Computed values

| Compound | Symmetry | Theory | Remark | Formation enthalpy [eV/atom] | experiment |
|---|---|---|---|---|---|
| InAg2AsO4 | I-42m | SevenNet-l3i5 (machine-learned potential) | - | -0.7 | - |
| YNb intermetallic | P-6m2 | GGA-PBEsol | - | 0.5 | - |
| hafnium zirconium oxide Hf2Zr3O10 | R-3m | SevenNet-l3i5 (machine-learned potential) | - | -3.4 | - |
| CuTiN2 | P63/mmc | PET-OMat-S (machine-learned potential) | - | -0.3 | - |
| praseodymium nickel platinum oxide Pr2NiPtO6 | P2_1/c | PBE+U | - | -2.5 | - |
| lead hafnium zirconium oxide Pb2HfZrO6 | P4mm | GGA-PBEsol | - | -2.6 | - |
| zinc aluminate spinel | - | GGA-PBE | doubtful: it includes the strain energy of another functional's geometry | -2.6 | formation enthalpy = -493.6 kcal/mol (gahnite, 298 K) |
| InAl3Sb2As2 | Amm2 | PBE+D4 | - | -0.2 | - |
| Zr2Cd | I4/mmm | r²SCAN | doubtful: it includes the strain energy of another functional's geometry | -0.1 | - |
| rubidium zinc copper chloride Rb2ZnCuCl6 | P-3m1 | r²SCAN | - | -1.5 | - |
| magnesium zinc sulfide Mg3Zn5S8 | Pm | LAK | doubtful: it includes the strain energy of another functional's geometry | -1.3 | - |
| Cu2TaCo3 | Cm | GGA-PBEsol | - | 0.1 | - |